Computed values

| Compound | Symmetry | Case | Functional | Remark | Result | measured |
|---|---|---|---|---|---|---|
| BaSn2O3 | C2/c, no. 15 | (110)-oriented surface, film thickness 15.0 Å | HSE06 | - | calculated minimum vertical band gap 2.025 eV | - |
| ordered CdS0.25Te0.75 | Pmm2, no. 25 | Ga dopant on a Cd site (next to 4 Te), substituted fraction x = 1/16 | HSE06 | doubtful: it includes the strain energy of another functional's geometry | substitution energy 1.17 eV | - |
| Co6Ga5Al | Cmmm, no. 65 | neutral Co-site vacancy (next to 1 Al and 7 Ga), supercell of 36 atoms | GAM | - | near-Fermi-level density of states (DOS, window half-width ≈ 0.4 eV) 0.553 states/eV per atom | - |
| MnNiCu2 | I-4m2, no. 119 | (100)-oriented surface, film thickness 7.2 Å | HSE06 | - | net magnetization 1.25 μB per atom | - |
| Sc3Pd2 | P4/mmm | (110) surface, 6.9 Å film | HSE06 | doubtful: it includes the strain energy of another functional's geometry | surface energy γ 1.17 J/m^2 | - |
| CaLaPt4In2 | P-6m2, no. 187 | - | PBEsol | - | near-Fermi-level density of states (DOS, window half-width ≈ 0.4 eV) 0.432 states/eV per atom | - |
| Rh2Au3Zn4 | P-3m1 | (10-10) surface, 3.7 Å film | r²SCAN | - | surface energy γ 1.41 J/m^2 | - |
| RuPdGeSi | Pmn21, no. 31 | - | PBEsol | - | Voigt–Reuss–Hill shear modulus 96.21 GPa; VRH-averaged elastic modulus E 247.4 GPa; VRH Poisson's ratio 0.286; aggregate compressional wave velocity VP 6.011 km s⁻¹; polycrystalline transverse sound velocity 3.293 km s⁻¹; Debye temperature from elastic wave velocities 449.1 K | - |
| Cs2Rh2NiS4 | Fmmm, no. 69 | (110)-oriented surface, film thickness 7.6 Å | PBEsol | - | net magnetization 0.08 μB per atom | - |
| CrIr2Rh | I4/mmm, no. 139 | (100)-oriented surface, film thickness 7.5 Å | r²SCAN | doubtful | electron work function 5.11 eV | - |
| Au3In3S3TeSe2 | Cm, no. 8 | - | HSE06 | - | calculated E_gap 0.00 eV | - |
| Mg2Ir2Si | P4/mbm, no. 127 | - | HSE06 | - | near-Fermi-level density of states (DOS, window half-width ≈ 0.2 eV) 0.320 states/eV per atom | - |
| Ir2Pt | Cmcm, no. 63 | (001)-oriented surface, film thickness 9.6 Å | HSE06 | - | near-Fermi-level density of states (DOS, window half-width ≈ 0.2 eV) 0.976 states/eV per atom | - |
| Ti3RuPd4 | P4/mmm, no. 123 | neutral Ti-site vacancy (14-fold site), 32-atom cell, chemical potentials of the pure elements | HSE06 | doubtful: it includes the strain energy of another functional's geometry | defect formation enthalpy ΔHf 4.00 eV | - |
| TaNbCo | Fmmm, no. 69 | (110)-oriented surface, film thickness 6.4 Å | PBEsol | - | surface energy γ 2.97 J/m^2 | - |
| PdAu2Al6 | C2/m, no. 12 | neutral Au-site vacancy, 45-atom cell, chemical potentials of the pure elements | rSCAN | doubtful: it includes the strain energy of another functional's geometry | defect formation enthalpy ΔHf 2.78 eV | - |
| Hf2NiSi2 | P4/mbm, no. 127 | neutral Ni-site vacancy, supercell of 30 atoms | r²SCAN | - | near-Fermi-level density of states (DOS, window half-width ≈ 0.4 eV) 0.367 states/eV per atom | - |
| Ti2Mo5 | R-3m, no. 166 | - | PBEsol | - | single-crystal elastic constant C33 322.1 GPa; single-crystal elastic constant C44 101.2 GPa; VRH Poisson's ratio 0.342; aggregate compressional wave velocity VP 6.114 km s⁻¹; polycrystalline transverse sound velocity 2.997 km s⁻¹; Debye temperature from elastic wave velocities 404.0 K | - |
| Co2Sb3 | R-3c, no. 167 | (10-11)-oriented surface, film thickness 10.5 Å | LDA | doubtful: it includes the strain energy of another functional's geometry | surface energy γ 1.39 J/m^2 | - |
| VNi2Al | Fm-3m, no. 225 | Cu dopant on a Ni site, substituted fraction x = 1/16 | r²SCAN | - | a-axis lattice constant 5.756 Å; mean distance between the dopant and its 8 nearest neighbours 2.518 Å; relative change in volume per atom 0.392 % | - |
| MgScIrNi | F-43m, no. 216 | - | HSE06 | - | near-Fermi-level density of states (DOS, window half-width ≈ 0.2 eV) 0.287 states/eV per atom; average Fermi velocity 5.149 10⁵ m/s | - |
| Cs2PtHgBr6 | I4/mmm, no. 139 | (100)-oriented surface, film thickness 15.6 Å | SCAN+rVV10 | doubtful: it includes the strain energy of another functional's geometry | surface energy γ 0.23 J/m^2 | - |
| Hf4S | P2/c, no. 13 | (001)-oriented surface, film thickness 5.7 Å | rMS-RPBEl | - | calculated E_gap 0.00 eV | - |
| 24R-carborundum | - | Ga dopant on a Si site (site 3 of 8), 12.5% Ga doping | r²SCAN+D3(BJ)-ATM | doubtful: the cells may be in different spin or electronic states, so their differences needn't come from the stated change | calculated largest energy gap near the Fermi level 0.686 eV | undoped SiC (24R, R3m): band gap 2.73 eV (8 K, exciton energy gap) |